Simulation summary

HfTi3O8 (Immm) / r²SCAN (remark: doubtful) / mean electron mass: 1.09 electron masses
LiTaRuSi (F-43m) / SG4 / mean electron mass: 0.35 electron masses
InGa5Te3Se3 (Cm), (001) biaxial strain, ε∥ = +1%, ε⊥ = 0 / rev-vdW-DF2 / mean electron mass: 0.14 electron masses
Mg2ZnGe2O7 (P-42_1m) / GGA-PBEsol / mean electron mass: 0.31 electron masses
monoclinic Ag2CO3 / r²SCAN / mean electron mass: 0.72 electron masses
Al5Sb3Se3 (Pmm2), uniaxially strained by +0.8% along [010] / HSE / mean electron mass: 0.24 electron masses
MgCdZn2O4 (R3m), biaxial ε∥ = +2%, (11-20) plane / GGA-PBEsol (remark: doubtful: the gap is so narrow that the bands may be inverted) / mean electron mass: 0.12 electron masses
WSSe (P-6m2), biaxial ε∥ = +0.5%, (0001) plane / GLLB-SC / mean electron mass: 0.41 electron masses
corundum-type In2O3 (R-3c), +0.75% shear strain between [0001] and [1-100] / r²SCAN (remark: doubtful: the differences between the cells may be largely numerical noise or rounding) / mean electron mass: 0.19 electron masses [expt.: unstrained In2O3 (Ia-3): electron mass 0.3 m_e (density-of-states)]
Au2CdSiS2Se2 (C2) / r²SCAN / mean electron mass: 0.32 electron masses
pyrochlore-type In2Si2O7 / GGA-PBEsol / mean electron mass: 0.27 electron masses
AgInTeSe (P1), P1 order with 58% unlike pairs / r²SCAN / mean electron mass: 0.06 electron masses